Na8GaAl4HSi6BO26F [P1] by r²SCAN → volume 13.4 Å³ per atom
Hf3Zr6N [Cmc21] by r²SCAN → formation energy -0.41 eV atom⁻¹
CdIn2GeP4 [I-4, no. 82], (100) surface by the study of adsorption in HSE06 (starting from r2SCAN+rVV10's structures) → Ead of H using HSE06 -0.57 eV
SrFeN2 [P-1] by r2SCAN+rVV10 → mass per unit volume 5.04 g/cc, E_hull (compound itself excluded from the hull) 35 meV atom⁻¹, energy of cohesion 4.74 eV atom⁻¹
Sb2SiO5 [C2/c] by HSE → formation energy -1.84 eV atom⁻¹
Rb2Ta2WTeO12 [C2/m, no. 12] by HSE → formation energy -2.26 eV atom⁻¹
Ba3GaO [Pm-3m, no. 221], (100) surface by r²SCAN → γ_surf 0.43 J m-2
Sr3Mg3Sb4 [I-43d], (100) surface by r²SCAN (remark: perhaps lowered by a distortion) → γ_surf 0.40 J m-2
Li2HgSiO4 [Pc, no. 7] by r²SCAN → r2SCAN electronic dielectric constant 3.49
CaY3ZnInSe8 [Pmn21] by r2SCAN+rVV10 → mass per unit volume 4.72 g/cc, E_hull (compound itself excluded from the hull) 26 meV atom⁻¹, energy of cohesion 4.66 eV atom⁻¹
InSnTe2 [R-3m] by r²SCAN → net spin moment 0.00 μ_B/atom
Co3Ni [Pm-3m], (221) surface by r²SCAN → vacuum work function 4.64 eV
La16AgBiIn14O48 [P1, no. 1] by r2SCANh → formation energy -2.73 eV atom⁻¹
GaGeSe4 [I-42m, no. 121], (110) surface by r2SCAN+rVV10 → γ_surf 0.25 J m-2
Na16Hg3Te8 [R3m, no. 160] by r2SCAN+rVV10 → volume 31.0 Å³ per atom
K2V2O5 [Pbam, no. 55] by r²SCAN (remark: the magnetic order is undecided) → net spin moment 0.22 μ_B/atom